At the DFT (PBE) level, Ga on the Si site (10-fold site) in rhombohedral CoNiSi<sub>4</sub> [R-3m, no. 166] (1/16 substitution) (remark: doubtful: it includes the strain energy of another functional's geometry) shows an energy of substitution of 0.40 eV.

According to HSE06 hybrid DFT, orthorhombic CaCl<sub>2</sub>(001) [Pnnm, no. 58] (d<sub>slab</sub> = 4.1 Å) has an EA of 2.09 eV.